Formula & Symmetry & Case & Method & Result \\
\hline
RbCO2 & Pbam & neutral C vacancy, 32-atom cell, from the pure elements & DFT-PBEsol & formation energy 3.1 eV \\
monoclinic V$_2$Sc$_2$AsP$_3$O$_{16}$ & Cm & - & GW (G0W0@r²SCAN) & theoretical band gap 3.1 eV \\
Co2PtNi2Al5 & P4mm & neutral Al-on-Ni antisite (site 1 of 2), 40-atom cell & DFT (LDA) & density of states within about 0.4 eV of the Fermi level 0.452 states/eV per atom \\
monoclinic ZrBaAs$_2$O$_8$ & C2/m & Ba-site Sr, substituted fraction x = 1/4 & DFT-r2SCAN & lattice constant a 8.589 Å; lattice constant b 5.589 Å; lattice constant c 7.899 Å; mean distance from the doped site to its 6 nearest neighbours 2.637 Å; change in volume per atom -1.617 % \\
Fe5RhPt2 & I4/mmm & Ag substituting for Rh, 1 in 4 & MACE-MPA-0 (machine-learned potential) & substitution energy 1.3 eV \\
Ba3Cu2O5 & - & (010) film, about 8 Å thick (on the ordered crystal's own axes), with Sr for the outermost Ba & DFT-r2SCAN & ionization energy 3.4 eV \\
monoclinic Zn$_2$AgLiPd$_2$Ba$_2$ & Pm & - & DFT-PBEsol & theoretical band gap 0.0 eV \\
hexagonal CuErSi & P6$_3$/mmc & neutral Si on the Cu site, 24-atom host supercell & DFT-PBEsol & mean outward shift of the defect site's first shell of neighbours 0.029 Å; largest shift of a host atom 0.029 Å \\
rhombohedral Au$_4$ScMg$_2$Sr & R-3m & neutral Au on the Mg site, relative to the pure elements, supercell of 32 atoms & MACE-MPA-0 (machine-learned potential) & formation energy 0.5 eV \\
orthorhombic RhYGe & Pnma & neutral H interstitial, 24-atom host supercell & DFT-PBEsol & density of states within about 0.4 eV of the Fermi level 0.509 states/eV per atom \\
orthorhombic Sn$_5$Nb & Pmma & neutral O interstitial, 24-atom host supercell & DFT-PBEsol & density of states within about 0.4 eV of the Fermi level 0.462 states/eV per atom \\
ScZrSnC & P-6m2 & - & DFT (LDA) & theoretical band gap 0.0 eV \\